(100) Ir3Pt surface (space group I4/mmm, tetragonal), 3.8 Å film by vdW-DF2 → WF 5.64 eV
Ba2CaAu (space group P4/mmm, tetragonal), neutral Ca interstitial (Ca_i), 32-atom cell by r2SCAN+SOC → density of electronic states g(E) within roughly 0.4 eV on either side of the Fermi level 0.977 states/eV per atom
(101) NaPoSe2 surface (space group I41/amd, tetragonal), 10.7 Å film by LDA → WF 4.03 eV
Ti2Pd, film with its surfaces parallel to the (101) planes, about 12 Å thick, with Mg for the outermost Ti by PBEsol → density of electronic states g(E) within roughly 0.2 eV on either side of the Fermi level 0.876 states/eV per atom
Ni5Si3 (space group P63/mcm, hexagonal), substitutional Al impurity at the Ni site (AlNi) (8-fold site), 1 in 20 by MACE-MPA-0 (machine-learned potential) → energy of substitution 1.45 eV
Ta4VCrC4 (space group R-3m, rhombohedral) by TM → density of electronic states g(E) within roughly 0.4 eV on either side of the Fermi level 0.465 states/eV per atom, spin polarisation near the Fermi level 26.87 %, maximum local spin moment 1.920 Bohr magnetons
Cd2SnO4 (space group C2/m, monoclinic), neutral Cd antisite on the Sn site (CdSn), 28-atom cell by BLYP (remark: doubtful: a missing or small moment may come from starting with too little spin, or none) → computed largest E_g near the Fermi energy 0.688 eV
RuAgF6 (space group R-3, rhombohedral) by HSE06 → computed largest E_g near the Fermi energy 1.697 eV, computed highest occupied to lowest unoccupied eigenvalue gap 1.697 eV, maximum local spin moment 2.250 Bohr magnetons